First-principles data

| compound | symmetry | case | method | remark | result |
|---|---|---|---|---|---|
| zirconium boride (ZrB2) | P6/mmm | Al impurity, rich limits set by the pure elements or spontaneous vacancies, ignoring other compounds | DFT (r2SCAN) | this method missed its lab check; may not be converged with the cell's size; this route is in doubt | equilibrium activation energy of diffusion by Zr vacancies, from its most stable site (Zr-rich) 11.93 eV; equilibrium activation energy of diffusion by Zr vacancies, from its most stable site (B-rich) 6.88 eV |
| amorphous InGaZnO4 of low density (5.53 g/cm³) | - | Ga atom (bonded to 4 O; 3.72 Å from the defect) at interstitial H (charge -1; as a hydroxyl; nearest metals Ga at 2.4 Å, Zn at 2.5 Å, Zn at 2.5 Å, Zn at 2.9 Å and Ga at 3.1 Å) | LAK on r2SCAN geometries | such values missed their lab check; a learned potential made the glass; it may ionize in a larger cell; metals trap two of the electrons, and in HSE06 such forms are almost never as stable as charge +1; includes a lasting rearrangement of the glass | quadrupole coupling C_Q of ⁷¹Ga 15.7 MHz |
| gas-phase ion-pair formation e⁻ + InMe2(iPr) → InMe(iPr)⁺ + CH3⁻ + e⁻ | - | - | CCSD(T)//ωB97X-D3(BJ) | not checked against measurements | thermochemical threshold energy at 0 K 8.33 eV |
| the gas-phase reaction MoCp(CO)2(NO) → Mo(CO)2(NO) + Cp | - | - | a collision-limit estimate on CCSD(T)//PBE0-D3(BJ) with Lindemann falloff | not checked against measurements; a large T1 diagnostic; the program warned about an electronic state | log10 of an upper bound on the rate constant in s⁻¹ (300 °C, in 100 Pa of N2) -28.1 |
| Si(001)-(2×1) with no spectator adsorbates around the reaction site | - | reaction Br* + H* → HBr(g) (recombinative desorption) at facing atoms of two dimer rows (Si-Br and Si-H), 2.36 nm² cell | r2SCAN+rVV10 | not checked against measurements; a state with two lone dangling bonds may have a lower, spin-polarized form | reaction energy (to the separated products) 2.82 eV |
| H atom transfer from adsorbed N(CH3)2 to the Al-terminated RuAl(100) surface, leaving CH3NCH2* | - | - | r2SCAN+rVV10//rev-vdW-DF2 | the same calculation in rev-vdW-DF2 missed its lab check | activation barrier from the adsorbed reactant 1.28 eV |
| the aqueous oxidation of the Si-Si bond of SiH(OSiH3)2-SiH3 (a cluster model of silicon's native oxide) by peracetic acid | - | 3 further explicit waters, etchant at 1 mol/L, multistep oxidation | LC-ωPBE-D3(BJ)/SMD//B3LYP-D4 | this method missed its lab check; the change with temperature is unreliable | log10 of the Eyring rate per bond in s⁻¹ (80 °C, 1 mol/L of etchant) -3.3 |
| WO2Cl2 adsorbed on Si-terminated tetragonal WSi2(112) | - | - | rev-vdW-DF2 | this method missed its lab check | adsorption energy (negative if bound) -2.94 eV; formation energy (against W(s), HCl(g), H2O(g) and H2(g)) -3.72 eV |
| AlClI3(ads) → AlI3(ads) + Cl(ads) on RhAl(110) with mixed Al/Rh termination | - | - | optB88-vdW//rev-vdW-DF2 | this method puts whole depositions too far uphill | reaction energy (each species adsorbed separately) -0.34 eV |
| alpha-quartz silicon dioxide | - | substitutional nitrogen impurity at the oxygen site complexed with a substitutional magnesium impurity at the silicon site, charge +1, C1 symmetry, local vibrational mode: the only one, mainly a stretch of O-N | RPBE at r2SCAN's lattice | its lab check passed, but had no case like this | harmonic wavenumber 1333 cm-1 |
| surface step Si3H8* + I* ⟶ SiH3SiH2SiH2* + HI* on NbSi2(10-12) terminated by Si | - | - | r2SCAN+rVV10//rev-vdW-DF2 | not checked against measurements | reaction energy (each species adsorbed separately) 1.06 eV |
| amorphous HfO2 with 6.7 OH per 100 Å² of surface | - | reaction C4H7O2* + H* → nPrCOOH at a full inhibitor layer of butanoic acid (bound by nPrCOOH + OH* → C4H7O2* + H2O; 5.0 per nm²), 1.19 nm² cell | ωB97M-V//r2SCAN+rVV10 | r2SCAN+rVV10 missed its lab check on layers' densities and losses; one patch of a glass that a learned potential made | activation barrier 1.47 eV; reaction energy (to the adsorbed products) 1.47 eV; reaction energy (to the separated products) 2.78 eV; desorption energy of the gaseous product 1.31 eV |